Simulation summary

chalcopyrite AgFeSe₂, transition: Néel; r2SCAN linear response, Monte Carlo; Néel temperature by linear response 750 K
AcAgTe₂ (P-42₁m, tetragonal); r2SCAN, of the electrons alone, at long wavelengths; birefringence 0.181; refractive index 2.751
Zr₂TiGeO₈ (I-4, tetragonal); r2SCAN, of the electrons alone, at long wavelengths; refractive index 2.248; birefringence 0.131
PbAc₂Th₂O₆ (I4/mmm, tetragonal); PBEsol; volume 19.2 Å³/atom
Li₂SiS₃ (Cmc2₁, orthorhombic); HSE06; calculated least direct gap 4.35 eV
RbI₂ (P-1, triclinic); rev-vdW-DF2; volume 46.9 Å³/atom
thallium bismuth diselenide (R-3m, rhombohedral); r2SCAN+rVV10; lowest optical vibration at Γ 44 cm⁻¹; highest vibration at Γ, with the longitudinal shift 160 cm⁻¹
Bi₂SeCl (R-3m, rhombohedral), temperature: 300, doping: 20; a relaxation time of 10 fs in r2SCAN with spin-orbit coupling; peak power factor with electrons at 300 K for 10 fs 15.8 μW/(cm K²); peak power factor with holes at 300 K for 10 fs 15.1 μW/(cm K²)
InTeBr (Pnnm, orthorhombic); r2SCAN+rVV10; density-of-states mass of the electrons 0.24 mₑ; electron mass in the lightest direction 0.18 mₑ; electron mass in the heaviest direction 0.36 mₑ; electrons' distance to the next band at their edge 0.64 eV; density-of-states mass of the holes 1.75 mₑ; hole mass in the lightest direction 0.66 mₑ
Rb₂BaO₂ (P-3m1, trigonal); HSE06; calculated band gap 2.41 eV
Rb₂Ge₂Si₂O₇ (P-31m, trigonal); HSE06; calculated least direct gap 4.44 eV
RbHgGeF₇ (Cmcm, orthorhombic); r2SCAN; net magnetic moment 0.00 μB/atom